Calculations on Pt5B2 (C2/c) with r²SCAN+SOC (remark: doubtful: it includes the strain energy of another functional's geometry) yield a formation energy of -0.18 eV per atom.